{"formula": "triclinic Se₂S₁₄I₂", "sg": "P1̄, No. 2", "case": "element: I", "xc": "r²SCAN+D4", "principal component of the electric field gradient at the iodine nucleus [10²¹ V/m²]": 119.14, "asymmetry parameter of the electric field gradient at the iodine site": 0.04, "¹²⁷I nuclear quadrupole coupling constant [MHz]": 1982.0, "highest ¹²⁷I NQR frequency [MHz]": 594.4}